Computed values

Q: What does r2SCAN give for cleavage fracture along a (111) sheet of B_i defects in cubic CoSi₂ [Fm3̄m, #225] (fluorite-type structure, 2.05 B per nm² (1 per 4 primitive surface cells), charge-neutral cell, cleaved between atomic planes 1.53 Å apart, Si-terminated on both sides)?
A: The unrelaxed cleavage energy at full separation is 3.194 J/m².

Task: estimate the ωB97M-V//r2SCAN+rVV10 result for the reaction Zr(C2H5)* + F* + Zn(C2H5)2(g) → Zr(C2H5)2* + ZnF(C2H5)(g) at a top Zr atom (originally bonded to 6 F; already out on the surface, 6.4 Å from its lattice site) on fluorinated monoclinic ZrO2(-111), with 18.0 F per nm² (in a rebuilt form of the surface, 1.33 nm² cell) (remark: not checked against measurements; includes a rearrangement of the surface; the surface has many rebuilt forms, and lower ones may exist; the surface is metastable, as it has a lower form).
Answer: ligand-uptake reaction energy 1.33 eV

Task: estimate the r2SCAN+rVV10 result for the band of the O-H stretch of hydrogen-bonded OH bonded to Si (one mode per cell) at the reacting site before the step O-HfCl3* + MeNH2 → O-HfCl2(NHMe)* + HCl (earlier: HfCl4 binds at O-H and loses Cl as HCl) on α-cristobalite SiO2(101) with 4.9 single silanols per nm² (1.6 nm² cell).
Answer: d_avg of the bonds involved in the stretching mode 0.969 Å, Cartesian interatomic force constant along the bond 45.3 eV/Å² and HB length (H...Cl) 2.26 Å

Q: What does PBEsol on r2SCAN+rVV10 geometries give for the Pt/o-ZrO₂/Pt stack in short circuit ((001)-oriented Pca2_1 film, (110)-oriented metal) (8 cation planes thick, fcc Pt strained to fit the film, abrupt single-domain model, polarization counted from cubic fluorite, polarized from bottom to top, with one O moved from the film's outermost layer into the electrode at the bottom interface, one per 80 Å², neutral cell) (remark: the same calculation in r2SCAN+rVV10 missed its lab check; the electrode is strained by up to 5.3%; an electrode reconstructed; the defect may be spread over several sites)?
A: The energy with that O displaced into the electrode, relative to leaving it in place is 3.19 eV.